## SnSi2CGe2 (P3m1)
WC results
ΔEf: 0.37 eV/atom

## WSTe (P6_3mc)
LDA results
ΔEf: -0.50 eV/atom

## MnPtNi6 (P4/mmm)
PET-OMat-S (machine-learned potential) results
ΔEf: -0.08 eV/atom

## HgMg2S2Se (P3m1)
PET-OMat-S (machine-learned potential) results
ΔEf: -0.92 eV/atom

## ordered AlP0.25Sb0.75 (Pmm2)
PBEsol results
ΔEf: -0.20 eV/atom

## GaBP2 (R3m)
r2SCAN results
ΔEf: -0.23 eV/atom

## Cr2Si (P-3m1)
PBE results
remark: doubtful
ΔEf: -0.15 eV/atom

## Pt2In3Sn (R3m)
PET-MAD-S 1.6 (machine-learned potential) results
ΔEf: -0.59 eV/atom

## In7N4P3 (R3m)
PBE results
remark: doubtful: it includes the strain energy of another functional's geometry
ΔEf: 0.06 eV/atom

## HfTi2O6 (C2)
PBE results
ΔEf: -3.12 eV/atom

## Ag3In4 (Amm2)
r2SCAN results
ΔEf: 0.00 eV/atom

## Re2MoO9 (I4/mmm), I4/mmm order with 56% unlike pairs
LDA results
ΔEf: -2.22 eV/atom

## CsGaOTe (Pmm2)
PBE results
remark: doubtful: it includes the strain energy of another functional's geometry
ΔEf: -0.95 eV/atom

## Li6CS (P-6m2)
MACE-MPA-0 (machine-learned potential) results
ΔEf: -0.30 eV/atom

## VRe3P4 (Pmm2)
PBE results
ΔEf: -0.37 eV/atom

## MgSiN2 (P3m1)
PBEsol results
ΔEf: -0.92 eV/atom